DFT results

crystal	system	theory	remark	shortest nonbonded distance from adsorbate Cl to surface Ge [Å]	largest change in Si-Cl bond length on adsorption [Å]
SiCl₄ on the clean rutile GeO₂(110) surface	intact molecule, surface coverage 0.93 nm^-2	r2SCAN+rVV10	at best metastable, as a reacted form is lower in r2SCAN+rVV10	2.98	-0.024